{"formula": "Sb2Te(0001) grown on V(111)", "xc": "r2SCAN+rVV10", "work of separation [J/m^2]": 3.00, "smallest cross-interface atomic separation [Å]": 2.64, "ΔΦ (Sb2Te relative to V) [eV]": 0.178}
{"formula": "Be(10-11) grown on InGaP2(100) [zincblende (110)], fit 3", "xc": "r2SCAN+rVV10", "remark": "this method failed a lab check: work of separation", "work of separation [J/m^2]": 1.47}
{"formula": "cubic ZrO2(111)/Sr2Si(100) heterojunction", "xc": "r2SCAN+rVV10 with HSE06 band edges", "valence band discontinuity ΔE_v (positive if higher in ZrO2) [eV]": -4.53, "conduction band discontinuity ΔE_c (positive if higher in ZrO2) [eV]": -0.331}
{"formula": "ZnS/ZnS0.5Te0.5 on ZnS0.75Te0.25(001)", "xc": "HSE06 with spin–orbit coupling", "conduction band discontinuity ΔE_c (positive if higher in ZnS0.5Te0.5) [eV]": 0.183, "valence band discontinuity ΔE_v (positive if higher in ZnS) [eV]": -1.30, "theoretical energy gap of ZnS [eV]": 3.12, "theoretical energy gap of ZnS0.5Te0.5 [eV]": 2.01}
{"formula": "Cu(111)/Ti-terminated PbTiO3(100) interface", "xc": "r2SCAN+rVV10", "interfacial distance [Å]": 2.21}
{"formula": "Ni(111)/tetragonal zirconia-structured ZrO2(001) interface", "xc": "r2SCAN+rVV10", "interfacial distance [Å]": 1.68}
{"formula": "Ni8SiP2", "sg": "Immm", "xc": "DFT-r2SCAN", "bulk modulus B_0 [GPa]": 215}
{"formula": "I4/mcm CuAl2(110) on Im-3m W(100), fit 4", "xc": "r2SCAN+rVV10", "work of separation [J/m^2]": 4.85, "smallest cross-interface atomic separation [Å]": 2.55, "ΔΦ (CuAl2 relative to W) [eV]": 0.105}
{"formula": "MgAu(100) on a GeAsSe(001) substrate", "xc": "r2SCAN+rVV10 with HSE06 band edges", "remark": "this method failed a lab check: a barrier's change between two metals on one substrate", "electron injection barrier [eV]": 0.857, "hole injection barrier [eV]": 1.42}
{"formula": "Cu2SiTe3", "sg": "Imm2", "xc": "DFT-r2SCAN", "W_ad on α-Al2O3(0001) (r2SCAN) [J/m^2]": 0.17, "r2SCAN interface energy with α-Al2O3(0001) [J/m^2]": 2.01, "W_adh/(2γ_film) on a sapphire(0001) substrate calculated with r²SCAN": 0.29}
{"formula": "δ′-LiAl3", "sg": "Pm-3m", "xc": "DFT-r2SCAN", "net spin moment [μB/atom]": 0.00}
{"formula": "Ti5Al2C3(0001) grown on MgB2(0001)", "xc": "r2SCAN+rVV10", "work of separation [J/m^2]": 8.06, "smallest cross-interface atomic separation [Å]": 2.42, "ΔΦ (Ti5Al2C3 relative to MgB2) [eV]": -1.21}
{"formula": "FeCo(110) grown on BaS3(100)", "xc": "r2SCAN+rVV10", "remark": "this method failed a lab check: work of separation", "work of separation [J/m^2]": 2.53}
{"formula": "bilayer with In2Se3-tet on top of WS2", "xc": "r2SCAN+rVV10", "interlayer binding energy [meV Å⁻²]": 14.6, "interlayer distance [Å]": 3.47, "interfacial dipole [eV]": -0.00967}
{"formula": "CdF2(110) grown on Y2SiO5(20-1)", "xc": "r2SCAN+rVV10", "work of separation [J/m^2]": 1.25, "smallest cross-interface atomic separation [Å]": 2.06, "interfacial dipole [eV]": -0.828}
{"formula": "Al(110) grown on Te2SO7(110), fit 3", "xc": "r2SCAN+rVV10", "remark": "this method failed a lab check: work of separation", "work of separation [J/m^2]": 1.93}
{"formula": "RbTmO2(0001) grown on SnO2(101)", "xc": "r2SCAN+rVV10", "work of separation [J/m^2]": 0.629, "smallest cross-interface atomic separation [Å]": 2.97, "interfacial dipole [eV]": -4.11}
{"formula": "CoSi2(111) grown on monoclinic HfO2(10-1)", "xc": "r2SCAN+rVV10", "smallest cross-interface atomic separation [Å]": 1.69, "interfacial dipole [eV]": 1.52}
{"formula": "bilayer with MgAl2Se4 on top of HfSSe", "xc": "r2SCAN+rVV10 with HSE06 band edges", "remark": "unreliable, as it has next to no gap", "conduction band discontinuity ΔE_c (positive if higher in MgAl2Se4) [eV]": 1.51}
{"formula": "ZrIr3(100) grown on BaCO3(101)", "xc": "r2SCAN+rVV10", "smallest cross-interface atomic separation [Å]": 2.28, "interfacial dipole [eV]": 2.30}
{"formula": "Sr2Nb2O7(010) grown on Ge(110), fit 2", "xc": "r2SCAN+rVV10", "work of separation [J/m^2]": 0.482, "smallest cross-interface atomic separation [Å]": 1.96, "interfacial dipole [eV]": -0.902}
{"formula": "Ag3PS4(100)/AgSbF6(100) heterojunction", "xc": "r2SCAN+rVV10 with HSE06 band edges", "valence band discontinuity ΔE_v (positive if higher in Ag3PS4) [eV]": 1.13, "conduction band discontinuity ΔE_c (positive if higher in Ag3PS4) [eV]": 0.0875}
{"formula": "Te2O5(001)/MgF2(101) heterojunction", "xc": "r2SCAN+rVV10 with HSE06 band edges", "valence band discontinuity ΔE_v (positive if higher in Te2O5) [eV]": 2.39, "conduction band discontinuity ΔE_c (positive if higher in Te2O5) [eV]": -3.91}
{"formula": "W(110)/Y2SiO5(001) interface", "xc": "r2SCAN+rVV10", "interfacial distance [Å]": 2.31}